DFT results

* TaMoFe4 (P-3m1), (10-10) surface plane, 12.1 Å film: EAM (force field) surface energy 2.38 J/m²
* BaLaAgS3 (C2/m), neutral antisite lanthanum on the silver sublattice, 36-atom cell: DD-RSH-CAM (remark: doubtful: the moment doesn't fit the electron count, so bands are partly filled on this k-mesh) calculated largest energy gap near the Fermi level 1.976 eV, calculated HOMO-LUMO energy gap ΔEHL 0.000 eV, net μ_spin per cell 1 Bohr magnetons, highest spin magnetic moment among all atomic sites 0.181 Bohr magnetons
* TiWNiCu (P4mm): HISS N(E) within ~0.4 eV of EF 0.478 states/eV per atom, spin polarisation near the Fermi level 17.88 %, highest spin magnetic moment among all atomic sites 0.693 Bohr magnetons
* Rh3Cu (P-6m2), (11-20) surface, 4.0 Å film: PET-MAD-S 1.6 (machine-learned potential) surface energy 2.35 J/m²
* CaAs2 (P21/m): HISS cell volume per atom 23.1 Å^3/atom
* Ir2Si (Pnma), aluminum substituting for silicon, 1 in 8: DFT (r2SCAN) N(E) within ~0.4 eV of EF 0.427 states/eV per atom
* TaW4Mo (P21/m), neutral missing tungsten atom (next to 3 Mo and 5 W), 24-atom cell: HSE03 N(E) within ~0.4 eV of EF 0.506 states/eV per atom
* AlPSe3 (R3): vdW-DF3-opt2 (remark: doubtful: it includes the strain energy of another functional's geometry) formation enthalpy -0.39 eV/atom
* Ru2Rh2Co3 (R3m), (11-20) surface plane, 6.5 Å film: DFT (r2SCAN) (remark: doubtful) surface energy 2.49 J/m²
* Mg4La2IrRh (Amm2), (010) surface, 6.2 Å film: DFT (r2SCAN) N(E) within ~0.2 eV of EF 0.636 states/eV per atom
* Hf2TiS5Se (Cm): rVV10 (remark: without LO-TO splitting) ω_max(Γ) 326 cm^-1
* ZrRuNiIn (F-43m): BEEF-vdW (remark: doubtful: it includes the strain energy of another functional's geometry) formation enthalpy -0.34 eV/atom
* MnC2O6 (R-3), isolated sheet, 2 layers: rVV10 energy of cleavage 0.33 J/m²
* Ba2Au4AgSi3 (P-4m2): DFT (r2SCAN) lattice parameter along the a axis 4.594 Å, unit-cell edge length c 10.41 Å
* Hg5S2Se2Te (I-4m2): Stillinger-Weber (force field) cell volume per atom 27.9 Å^3/atom
* GaAl6N7 (Imm2): MACE-MPA-0 (machine-learned potential) Hill shear modulus 114.0 GPa, Young's modulus (Voigt–Reuss–Hill average) 286.6 GPa, Voigt-Reuss-Hill Poisson ratio ν_VRH 0.257, Vickers hardness (empirical model) 17.21 GPa
* Sr2Ta2O7 (Cmcm), scandium substituting for strontium (6-fold site), 12.5% Sc: DFT (r2SCAN) lattice parameter along the a axis 3.942 Å, unit-cell parameter b 27.00 Å, unit-cell edge length c 5.609 Å, mean dopant–neighbour distance over the 6 closest atoms 2.177 Å, relative change in mean atomic volume -3.164 %
* Y2O2BrI (P4mm), selenium substituting for bromine, 1 in 4: SevenNet-l3i5 (machine-learned potential) (remark: doubtful: it includes the strain energy of another functional's geometry) substitution energy E_sub 2.03 eV
* NaNb3O8 (Pmmn), chlorine substituting for oxygen (site 4 of 5), 1 in 32: DFT (LDA) (remark: doubtful: it includes the strain energy of another functional's geometry) substitution energy E_sub 4.06 eV
* Au2Zn2In (I4/mmm), (101) surface, 10.7 Å film: hybrid DFT (HSE06) calculated energy gap 0.00 eV
* V6Mo2Mn (C2/m), (001) surface plane, 18.9 Å film: DFT (LDA) (remark: doubtful: it includes the strain energy of another functional's geometry) surface energy 3.50 J/m²
* Ba6Pt2Au (P-31m), neutral missing platinum atom, 27-atom cell, from the pure elements: r2SCAN+D3(BJ) (remark: doubtful) formation enthalpy 1.99 eV
* FeRh4Si2 (R-3m), chromium substituting for iron, 1 in 4: PET-OMat-S (machine-learned potential) substitution energy E_sub 0.19 eV
* LuPdAl (P-62m): BEEF-vdW (remark: doubtful) N(E) within ~0.2 eV of EF 0.617 states/eV per atom